Simulation summary

With harmonic transition-state theory on optB88-vdW//rev-vdW-DF2, we obtain for the reaction Al(N(CH3)2)(hfac)* → Al(hfac)* + N(CH3)2* on Al-terminated θ-CuAl2(001) (hfac: hexafluoroacetylacetonate) (remark: the same calculation in rev-vdW-DF2 missed its lab check on barriers; the barrier may be far too high, as the path may not begin at the reactant's lowest pose) a log10 of the forward rate constant in s⁻¹ at 200 °C of -1.3, a log10 of the forward rate constant in s⁻¹ at 300 °C of 1.3, a log10 of the forward rate constant in s⁻¹ at 400 °C of 3.1 and a log10 of the reverse reaction rate per site in s⁻¹ at unit coverages and 300 °C of 9.3. With harmonic transition-state theory on optB88-vdW//rev-vdW-DF2, we obtain for the reaction NH3* → NH2* + H* on Rh(111) precovered with 1.9 acac per nm² (1.57 nm² cell, acac: acetylacetonate) (remark: the same calculation in rev-vdW-DF2 missed its lab check on clean surfaces' barriers) a log10 of the forward rate constant in s⁻¹ at 200 °C of -0.7, a log10 of the forward rate constant in s⁻¹ at 300 °C of 1.7, a log10 of the forward rate constant in s⁻¹ at 400 °C of 3.5 and a log10 of the reverse reaction rate per site in s⁻¹ at unit coverages and 300 °C of 4.5. Calculations on scission of surface-bound CH2C(C)C(CH2)O into surface-bound CH2CO and CH2CC on Ru(10-11) with harmonic transition-state theory on optB88-vdW//rev-vdW-DF2 (remark: the same calculation in rev-vdW-DF2 missed its lab check on barriers) yield a log10 of the forward rate constant in s⁻¹ at 200 °C of 6.7, a log10 of the forward rate constant in s⁻¹ at 300 °C of 8.0, a log10 of the forward rate constant in s⁻¹ at 400 °C of 8.8 and a log10 of the reverse reaction rate per site in s⁻¹ at unit coverages and 300 °C of 5.3. Calculations on N(CH3)3 transfer from adsorbed AlH3(N(CH3)3) to the Al-terminated RuAl(100) surface (leaving adsorbed AlH3) with harmonic transition-state theory on rev-vdW-DF2 (remark: this method missed its lab check on barriers) yield a log10 of the forward rate constant in s⁻¹ at 200 °C of 6.8, a log10 of the forward rate constant in s⁻¹ at 300 °C of 8.1, a log10 of the forward rate constant in s⁻¹ at 400 °C of 9.0, a log10 of the reverse reaction rate per site in s⁻¹ at unit coverages and 300 °C of 8.3 and a log10 of the reactive sticking probability at 300 °C of 0.0. Calculations on the reaction CHCHCCHCHO* + O* → CHCHCCHCO* + OH* on Cu(111) with harmonic transition-state theory on rev-vdW-DF2 (remark: this method missed its lab check on barriers) yield a log10 of the forward reaction rate per site in s⁻¹ at unit coverages and 200 °C of 2.9, a log10 of the forward reaction rate per site in s⁻¹ at unit coverages and 300 °C of 4.7, a log10 of the forward reaction rate per site in s⁻¹ at unit coverages and 400 °C of 6.0 and a log10 of the reverse reaction rate per site in s⁻¹ at unit coverages and 300 °C of 2.9. With harmonic transition-state theory on RPBE//rev-vdW-DF2, we obtain for the reaction Ir(CH2CHCH2)* + O* → Ir(CH2CHCH)* + OH* on Ir(211) a log10 of the forward reaction rate per site in s⁻¹ at unit coverages and 200 °C of -3.1, a log10 of the forward reaction rate per site in s⁻¹ at unit coverages and 300 °C of -0.3, a log10 of the forward reaction rate per site in s⁻¹ at unit coverages and 400 °C of 1.6 and a log10 of the reverse reaction rate per site in s⁻¹ at unit coverages and 300 °C of 0.5. With harmonic transition-state theory on r²SCAN+rVV10//rev-vdW-DF2, we obtain for the reaction H2O* + O* → 2 OH* on Si-terminated NbSi2(10-12) (remark: the same calculation in rev-vdW-DF2 missed its lab check on barriers; the surface itself rearranges) a log10 of the forward reaction rate per site in s⁻¹ at unit coverages and 200 °C of 10.3, a log10 of the forward reaction rate per site in s⁻¹ at unit coverages and 300 °C of 10.5 and a log10 of the forward reaction rate per site in s⁻¹ at unit coverages and 400 °C of 10.6. With harmonic transition-state theory on r²SCAN+rVV10//rev-vdW-DF2, we obtain for the reaction MoO2I2* + Al* → MoO2I* + AlI* on Mo(110) (remark: the same calculation in rev-vdW-DF2 missed its lab check on barriers) a log10 of the forward reaction rate per site in s⁻¹ at unit coverages and 200 °C of 4.1, a log10 of the forward reaction rate per site in s⁻¹ at unit coverages and 300 °C of 5.6 and a log10 of the forward reaction rate per site in s⁻¹ at unit coverages and 400 °C of 6.7. With harmonic transition-state theory on r²SCAN+rVV10//rev-vdW-DF2, we obtain for the reaction of adsorbed Si3H8 with adsorbed Cl to give adsorbed SiH3SiH2SiH2 and HCl on the Si-terminated hexagonal MoSi2(10-11) surface (remark: the same calculation in rev-vdW-DF2 missed its lab check on barriers; a lower path, on which other bonds change too, may exist) a log10 of the forward reaction rate per site in s⁻¹ at unit coverages and 200 °C of -6.0, a log10 of the forward reaction rate per site in s⁻¹ at unit coverages and 300 °C of -2.8 and a log10 of the forward reaction rate per site in s⁻¹ at unit coverages and 400 °C of -0.5. With harmonic transition-state theory on optB88-vdW//rev-vdW-DF2, we obtain for splitting of chemisorbed TiF2 into adsorbed TiF and a fluorine adatom on Al-terminated Al3Ti(110) (remark: the same calculation in rev-vdW-DF2 missed its lab check on barriers) a log10 of the forward rate constant in s⁻¹ at 200 °C of 2.3, a log10 of the forward rate constant in s⁻¹ at 300 °C of 4.3, a log10 of the forward rate constant in s⁻¹ at 400 °C of 5.7 and a log10 of the reverse reaction rate per site in s⁻¹ at unit coverages and 300 °C of 9.7. With harmonic transition-state theory on optB88-vdW//rev-vdW-DF2, we obtain for the reaction SiH* → H* + Si* on Si-terminated C54-TiSi2(111) (remark: the same calculation in rev-vdW-DF2 missed its lab check on barriers) a log10 of the forward rate constant in s⁻¹ at 200 °C of 9.8, a log10 of the forward rate constant in s⁻¹ at 300 °C of 10.4 and a log10 of the forward rate constant in s⁻¹ at 400 °C of 10.8. Calculations on SiHCl2(ads) → SiHCl(ads) + Cl(ads) on HfSi(210) (Si termination, b < c < a setting) with harmonic transition-state theory on r²SCAN+rVV10//rev-vdW-DF2 (remark: the same calculation in rev-vdW-DF2 missed its lab check on barriers) yield a log10 of the forward rate constant in s⁻¹ at 200 °C of 11.3, a log10 of the forward rate constant in s⁻¹ at 300 °C of 11.6, a log10 of the forward rate constant in s⁻¹ at 400 °C of 11.8 and a log10 of the reverse reaction rate per site in s⁻¹ at unit coverages and 300 °C of 8.2.